wurtzite polymorph of ZnO with S substituting for 8.33 of every 100 anions, single-domain configuration, supercell of Zn48O44S4, σij = 0 for all components
functional: hybrid DFT (HSE06)
remark: the same calculation in r2SCAN+rVV10 missed its lab check
piezoelectric coefficient d33: 9.4 pm/V
piezoelectric coefficient d31: -4.6 pm/V
piezoelectric coefficient d15: -10.0 pm/V
piezoelectric strain coefficient d33,f of a laterally clamped film, along c: 5.18 pm/V

Ca/Mo co-substituted Pca2₁ HfO2 (Ca on 3.12% of cation sites, Mo on 3.12% of cation sites), zero stress, single Hf30CaMoO64 SQS, single domain, axis 1 ∥ long axis, axis 3 ∥ P (fluorite reference)
functional: DFT-PBEsol
remark: not checked against measurements
piezoelectric coefficient d33: -1.9 pm/V
piezoelectric coefficient d31: -4.4 pm/V
piezoelectric coefficient d32: -1.9 pm/V
piezoelectric coefficient d15: -3.1 pm/V
piezoelectric coefficient d24: 8.3 pm/V
piezoelectric strain coefficient d33,f of a laterally clamped film, along c: -3.76 pm/V

Ge/Ce co-substituted Pca2₁ ZrO2 (Ge on 3.12% of cation sites, Ce on 3.12% of cation sites), zero stress, single Zr30GeCeO64 SQS, single domain, axis 1 ∥ long axis, axis 3 ∥ P (fluorite reference)
functional: DFT (LDA)
remark: not checked against measurements
piezoelectric coefficient d33: -3.7 pm/V
piezoelectric coefficient d31: -0.9 pm/V
piezoelectric coefficient d32: -3.0 pm/V
piezoelectric coefficient d15: -1.8 pm/V
piezoelectric coefficient d24: 10.5 pm/V
piezoelectric strain coefficient d33,f of a laterally clamped film, along c: -5.11 pm/V

polar orthorhombic (Pca21) Hf0.75Zr0.25O2 with Mg on 3.12% of the cation sites and compensating vacancies on 1.56% of the O sites, stress-free, one quasi-random Hf23Zr8MgO63 cell, single domain, axis 1 the long one and 3 along the polarization as counted from fluorite
functional: DFT-PBEsol
remark: not checked against measurements
piezoelectric coefficient d33: -1.8 pm/V
piezoelectric coefficient d31: -2.3 pm/V
piezoelectric coefficient d32: -2.3 pm/V
piezoelectric coefficient d15: -2.7 pm/V
piezoelectric coefficient d24: 8.2 pm/V
piezoelectric strain coefficient d33,f of a laterally clamped film, along c: -3.26 pm/V